DFT results

Q: What does PW6B95-D3(BJ)//ωB97X-D3(BJ) give for the gas-phase reaction Hf(CH3O)(MeCp)2(CH3) + cyclo[OSiH2OSiH2OSiH2] → Hf(OSiH2OSiH2OSiH2(cyclo[C(CH3)CHCHCHCH]))(CH3O)(MeCp)(CH3) (second reactant: a molecular model of a siloxane ring of three Si; surface modeled: silica) (remark: not checked against measurements)?
A: The enthalpy change of the reaction at 298 K is 50.3 kJ/mol.

Task: estimate the PBEsol on r²SCAN geometries result for an extra Be atom in amorphous Ir45Ta55 (relaxed from the largest voids, mean over sites) (remark: not checked against measurements; a learned potential made the glass).
Answer: solution energy relative to bulk Be -0.82 eV and solution energy at the saddle point of the lowest-barrier hop, relative to bulk Be 0.49 eV